Computed values

## Ge4Se3S (Pm)
rev-vdW-DF2 results
lattice parameter along the a axis: 4.391 Å
cell length b: 3.835 Å
lattice parameter c: 10.85 Å
theoretical density: 5.084 g/cm3
average distance from each atom to its closest neighbor: 2.542 Å

## Cs2InBiBrCl5 (I4mm), uniaxial strain ∥ [001]: -1.5%
PBE results
lattice parameter along the a axis: 8.132 Å
lattice parameter c: 11.65 Å
theoretical density: 3.651 g/cm3
average distance from each atom to its closest neighbor: 2.981 Å
shortest Bi–neighbor distance in the first coordination shell: 2.730 Å
longest Bi–X distance (X = first-shell neighbor): 2.874 Å

## hcp elemental ruthenium (P63/mmc), at a pressure of 8 GPa
PBEsol results
lattice parameter along the a axis: 2.672 Å
lattice parameter c: 4.215 Å
theoretical density: 12.88 g/cm3
average distance from each atom to its closest neighbor: 2.611 Å
shortest Ru–neighbor distance in the first coordination shell: 2.611 Å
longest Ru–X distance (X = first-shell neighbor): 2.672 Å
lab value: Ru (P63/mmc) at ambient pressure: a = 2.706, c = 4.281 Å (single crystal, 293 K, X-ray diffraction); Ru (hcp, P63/mmc) at ambient pressure: density = 12.4 g/cm³ (293 K)

## Ag6GaSn (Pmm2), +1.5% (001) biaxial strain
PBEsol results
lattice parameter along the a axis: 4.753 Å
cell length b: 5.938 Å
lattice parameter c: 4.964 Å
theoretical density: 9.903 g/cm3
average distance from each atom to its closest neighbor: 2.852 Å
shortest Sn–neighbor distance in the first coordination shell: 2.895 Å